{"formula": "TaSn2SSe5", "sg": "P3m1", "case": "-2.25% biaxial strain in the (0001) plane, other dimensions held", "xc": "r2SCAN+D3(BJ)", "average nearest-neighbor distance ⟨dNN⟩ [Å]": 2.619, "shortest Sn nearest-neighbour distance [Å]": 2.560, "longest Sn–X distance (X = first-shell neighbor) [Å]": 2.653}
{"formula": "Ga₃Co₂Ni", "sg": "P4/mmm", "xc": "DFT (PBEsol)", "volume [Å^3/atom]": 11.6}
{"formula": "CoRu₄Zr₅", "sg": "P4/mmm", "xc": "TASK", "DOS near EF (about ±0.2 eV) [states/eV per atom]": 0.405}
{"formula": "Pd₂HfZrSi₄", "sg": "Pm", "xc": "WC", "remark": "doubtful: it includes the strain energy of another functional's geometry", "E_form [eV/atom]": -0.55}
{"formula": "CuAsS₄", "sg": "C2/m", "xc": "rev-vdW-DF2", "DOS near EF (about ±0.2 eV) [states/eV per atom]": 0.409}
{"formula": "TaCsI₆", "sg": "C2/m", "xc": "mBEEF", "remark": "doubtful", "directionally averaged hole effective mass (harmonic mean) [m_0]": 1.229}
{"formula": "TiNb5Al2", "sg": "P-4m2", "xc": "DFT (r2SCAN)", "DOS near EF (about ±0.2 eV) [states/eV per atom]": 1.425}
{"formula": "Sn₂Be₂P₃As", "sg": "C2", "xc": "DFT (r2SCAN)", "bulk modulus B [GPa]": 76}